| Crystal | Symmetry | Functional | Remark | Result |
|---|---|---|---|---|
| YZr₂Au₄Zn | R3̄m | MACE-MPA-0 (machine-learned potential) | - | atomic volume 21.4 A^3/atom |
| Ni3AgCu2Sn2 | R3m | MACE-MPA-0 (machine-learned potential) | without LO-TO splitting | highest phonon wavenumber at q = 0 (without LO–TO splitting) 199 cm^-1 |
| Cd₄SnS₂Se₃ | R3̄m | PET-OMat-S (machine-learned potential) | without LO-TO splitting | highest phonon wavenumber at q = 0 (without LO–TO splitting) 208 cm^-1 |
| Pt₂NiAgCo₈ | P2/m | r²SCAN | - | total magnetic moment per atom 1.40 μB per atom |
| Li2CuAsS4 | Pc | PET-MAD-S 1.6 (machine-learned potential) | - | E_form -0.76 eV atom⁻¹ |
| BaCdSbF | P4/nmm | SevenNet-0 (machine-learned potential) | without LO-TO splitting | highest phonon wavenumber at q = 0 (without LO–TO splitting) 219 cm^-1 |
| NbCo₂Ag | Pm3̄m | LDA | - | calculated E_gap 0.00 eV |
| CuIn3 | Pm-3m | SCAN | - | near-Fermi-level density of states (DOS, window half-width ≈ 0.2 eV) 0.442 states/eV per atom; average electron speed at the Fermi level 12.59 10⁵ m/s |